- Y6Al2CrN3 [C2/m, #12]: r2SCAN (remark: not the ground state; doubtful: the cell and its end members may not have kept one structure) energy of mixing from Y2CrN and Y2AlN in the R-3m structure -6.253 meV/atom